DFT results

Formula, Space group, System, Functional, Remark, Result
MgYPdAu, F-43m, "(110) surface, 7.2 Å film", rMS-RPBEl, -, density of states within about 0.2 eV of the Fermi level 0.618 states/eV per atom
rhombohedral CaPtZn2, R3m, "(11-20) surface, 8.7 Å film", PBEsol, -, density of states within about 0.2 eV of the Fermi level 0.487 states/eV per atom
orthorhombic Pd4Au3, Immm, "(010) surface, 5.9 Å film", HISS, -, density of states within about 0.2 eV of the Fermi level 0.397 states/eV per atom
hexagonal PdCu3Ga3, P63/m, "(0001) surface, 4.2 Å film", r²SCAN, -, density of states within about 0.2 eV of the Fermi level 0.406 states/eV per atom
tetragonal Ag5Al4, I4/mmm, "(110) surface, 12.3 Å film", HSE06, doubtful, density of states within about 0.2 eV of the Fermi level 0.217 states/eV per atom
hexagonal VRu3, P63/mmc, "(0001) surface, 8.4 Å film", HISS, -, density of states within about 0.2 eV of the Fermi level 0.660 states/eV per atom
Ru2Rh2NiAl5, -, "(110) thin film, about 8 Å thick, with Pt for the outermost Ru", r²SCAN, doubtful, density of states within about 0.2 eV of the Fermi level 0.349 states/eV per atom
ZrWSi, -, "(001) thin film, about 8 Å thick (on the ordered crystal's own axes), with Hf for the outermost Zr", PBEsol, -, density of states within about 0.2 eV of the Fermi level 0.638 states/eV per atom
Ag4Cu, Cmcm, "(100) surface, 5.9 Å film", HSE06, -, density of states within about 0.2 eV of the Fermi level 0.278 states/eV per atom
tetragonal Zn2In3, P4/mbm, "(100) surface, 10.8 Å film", HISS, doubtful, density of states within about 0.2 eV of the Fermi level 0.397 states/eV per atom
Ba3LaAg4, P4/mmm, "(110) surface, 11.1 Å film", PBEsol, doubtful, density of states within about 0.2 eV of the Fermi level 1.016 states/eV per atom
Hf3NbAl2C2, P3m1, -, r²SCAN, -, density of states within about 0.2 eV of the Fermi level 0.317 states/eV per atom
orthorhombic IrIn3, Cmcm, -, PBEsol, -, density of states within about 0.2 eV of the Fermi level 0.385 states/eV per atom; shear modulus (Hill average) 31.61 GPa; Young's modulus (Hill average) 86.00 GPa; Poisson's ratio (Hill average) 0.360; longitudinal speed of sound in a polycrystal 3.649 km/s; transverse speed of sound in a polycrystal 1.705 km/s
Cu8Si, I4/mmm, -, HSE12, -, density of states within about 0.2 eV of the Fermi level 0.197 states/eV per atom
Co2PtNi2, -, "(10-11) thin film, about 9 Å thick (on the ordered crystal's own axes)", HSE06, -, density of states within about 0.2 eV of the Fermi level 0.279 states/eV per atom; spin polarisation near the Fermi level -9.41 %; largest spin moment on one atom 2.361 μB
tetragonal NdScGe, I4/mmm, -, r²SCAN, -, density of states within about 0.2 eV of the Fermi level 0.903 states/eV per atom; spin polarisation near the Fermi level 79.73 %; largest spin moment on one atom 3.053 μB
tetragonal Pt3AuZn2, P4/mmm, "(110) surface, 10.1 Å film", HSE06, doubtful, density of states within about 0.2 eV of the Fermi level 0.249 states/eV per atom
hexagonal Pt2B, P63/mmc, -, PBEsol, -, density of states within about 0.2 eV of the Fermi level 0.573 states/eV per atom
Ta2Al, -, "(101) film, about 10 Å thick, with B for the outermost Al", HSE06, -, density of states within about 0.2 eV of the Fermi level 0.450 states/eV per atom
Ta4Ir, I4/m, "(110) surface, 10.1 Å film", r²SCAN, -, density of states within about 0.2 eV of the Fermi level 0.985 states/eV per atom
IrCoCuAl, -, "(110) thin film, about 8 Å thick", r²SCAN, -, density of states within about 0.2 eV of the Fermi level 0.586 states/eV per atom; spin polarisation near the Fermi level -25.52 %; largest spin moment on one atom 1.987 μB
Ti2Pt, -, "(100) thin film, about 8 Å thick", PBEsol, -, density of states within about 0.2 eV of the Fermi level 1.193 states/eV per atom
rhombohedral Ni2Se3, R-3c, "(10-11) surface, 10.0 Å film", AM05, -, density of states within about 0.2 eV of the Fermi level 0.618 states/eV per atom
trigonal Co2Ga2Ge, P-3m1, "(10-10) surface, 13.7 Å film", PBEsol, -, density of states within about 0.2 eV of the Fermi level 0.759 states/eV per atom
tetragonal YPt5Al2, I4/mmm, "(100) surface, 4.1 Å film", HSE06, doubtful, density of states within about 0.2 eV of the Fermi level 0.422 states/eV per atom
Fe2Co2Ge, -, "(0001) thin film, about 12 Å thick (on the ordered crystal's own axes)", HSE06, -, density of states within about 0.2 eV of the Fermi level 0.393 states/eV per atom; spin polarisation near the Fermi level -41.88 %; largest spin moment on one atom 3.305 μB
tetragonal ErTiSi, P4/nmm, "(100) surface, 4.0 Å film", PBEsol, -, density of states within about 0.2 eV of the Fermi level 3.294 states/eV per atom; spin polarisation near the Fermi level -61.57 %; largest spin moment on one atom 2.453 μB
monoclinic TaSiC2, Cm, "(010) surface, 8.1 Å film", PBEsol, -, density of states within about 0.2 eV of the Fermi level 0.420 states/eV per atom
tetragonal Zr2PdH2, I4/mmm, "(100) surface, 7.9 Å film", r²SCAN, -, density of states within about 0.2 eV of the Fermi level 0.746 states/eV per atom
SnSb3, R-3m, -, r2SCAN+SOC, -, density of states within about 0.2 eV of the Fermi level 0.287 states/eV per atom
tetragonal Mg2Rh2Al, P4/mbm, "(100) surface, 12.6 Å film", r2SCAN+rVV10, -, density of states within about 0.2 eV of the Fermi level 0.392 states/eV per atom
Y2C electride, -, "(11-20) surface, 10.7 Å film", PBEsol, -, density of states within about 0.2 eV of the Fermi level 0.826 states/eV per atom